Simulation summary

crystal & space group & case & functional & remark & result \\
\hline
BaZn2O3 & Immm & interstitial H & derived from HSE06, and from the study of a defect (r2SCAN, against HSE06's band edges) & - & H⁺ formation energy at the hydrogen donor level 1.92 eV \\
Hf₂AsP & P6₃/mmc, No. 194 & - & r²SCAN & - & B0 141 GPa \\
magnesium gallium titanium oxide (Mg₂Ga₂Ti₂O₉) & Cc, No. 9 & non-spin-polarized & r2SCAN+U & - & density ρ 4.73 g/cc \\
hexagonal Pd₂Ge(112̄1) surface & - & - & r²SCAN & on the first side of (11−21), O next to Ge, H to Pd & DFT-r2SCAN reaction barrier for H₂O dissociation from the adsorbed molecular precursor 0.99 eV; activation barrier Ea for dissociative adsorption of H₂O(g) calculated with the r2SCAN functional 0.69 eV; r2SCAN final-state (FS) energy of H₂O split into neighbouring adsorbates -0.25 eV; transition-state energy ETS for dissociative adsorption of H₂O (r²SCAN) 0.688 eV \\
dysprosium bismuth selenide (DyBiSe₃) & Pnma, No. 62 & - & r2SCAN+rVV10 & - & cell volume per atom 26 Å³ per atom \\
sodium silver copper telluride (NaAg₂CuTe₂) & C2/m, No. 12 & - & DD-r2SCANH with spin-orbit coupling & - & calculated E_gap 1.1 eV \\
C6H8N4S & P21/c & - & G0W0 with the Bethe-Salpeter equation (from r2SCAN) & - & calculated Eg^opt (G0W0+BSE) 3.70 eV; lowest zero-momentum exciton energy EX (G0W0/BSE) 3.71 eV; calculated electron–hole binding energy counted in the optical gap E_opt 1.38 eV \\
Nb₂CP MAX phase(202̄1) surface & - & - & GGA-PBEsol & - & surface energy σ 2.3 J/m2 \\